Simulation summary

DFT (r2SCAN) gives the (10$\bar{1}$7) face of Y$_2$SnTe (R$\bar{3}$m) an E$_{vac}$ − E$_F$ of 4.1 eV.
DFT (r2SCAN) predicts that the (101) face of PtZn$_3$ (I4/mmm) has an E$_{vac}$ − E$_F$ of 4.2 eV.
DFT (r2SCAN) predicts that the (211) surface of Nb4ZnSi (P4/mcc) has an E$_{vac}$ − E$_F$ of 4.2 eV.
DFT (r2SCAN) gives the (112) surface of NaIrIn5 (P4/mmm) an E$_{vac}$ − E$_F$ of 4.0 eV.
DFT-PBEsol gives the (120) face of V$_3$N$_2$ (Pmn2$_1$) an E$_{vac}$ − E$_F$ of 3.6 eV.
r2SCAN+rVV10 predicts that the (101) face of CoAl$_6$ (Cmcm) (without spin polarization) has an E$_{vac}$ − E$_F$ of 4.3 eV.
r2SCAN+rVV10 gives the (210) face of Y$_2$Ga (Pnma) an E$_{vac}$ − E$_F$ of 3.6 eV.
DFT (r2SCAN) gives the (10-10) surface of Sc3PtCu2 (P-3m1) an E$_{vac}$ − E$_F$ of 3.4 eV.